Computed values

We ran r2SCAN0 on InSc<sub>2</sub>AlN<sub>4</sub> (P2/m) and found that its calculated minimum direct energy gap is 3.753 eV.
When MgSiN<sub>2</sub> (P3m1) is calculated with DFT-PBEsol, the atomic volume is 10.9 A^3/atom.
We ran DFT-r2SCAN on ScSi<sub>2</sub>NbO<sub>8</sub> (I-4m2) ((110) biaxial strain, ε = -2.4%) and found that its effective mass of electrons is 1.79 m₀.
We ran DFT-PBE on Mo<sub>3</sub>CrN<sub>4</sub> (P2/m) ((001) biaxial strain, ε = +3%) (remark: doubtful) and found that its calculated bandgap energy is 0.00 eV.